Calculated properties

[rev-vdW-DF2] step Rh(acac)(CO)2* → Rh(CO)2* + acac* on an Rh(111) slab carrying 6.4 preadsorbed CH3 per nm², 1.57 nm² cell, acac: acetylacetonate (remark: DFT didn't follow the whole path): Rh-O distance in the transition state (breaking bond) = 2.80 Å, magnitude of the transition state's imaginary frequency (rigid slab) = 76 cm-1, net Bader charge on the adsorbate in the transition state = -0.78 e, zero-point correction to the forward barrier = -0.04 eV